Simulation summary

Compound, Case, Theory, Remark, "Core-level Ru 3d5/2 binding energy (from the Fermi level, calibrated to one measured line) [eV]", Core-level Ru 3d5/2 binding-energy shift (relative to the substrate's own line) [eV], Initial-state part of the Ru 3d5/2 shift (relative to the substrate's own line) [eV], Final-state (screening) part of the Ru 3d5/2 shift (relative to the substrate's own line) [eV]
pristine ruthenium (0001) substrate, "surface Ru atom (bonded to 9 Ru, and to N of the adsorbate; 0.1 Å above the adsorbate-free surface's top heavy atom; one of 4 alike) beside the adsorbed product of the step N2H4 → NH2* + NH2* (N2H4 dissociates at its N-N bond), adsorbed at a surface density of 0.99 × 10¹⁴ per cm²", r²SCAN ΔSCF on r²SCAN+rVV10 geometries, the product may have lower forms, 279.84, -0.16, -0.10, -0.06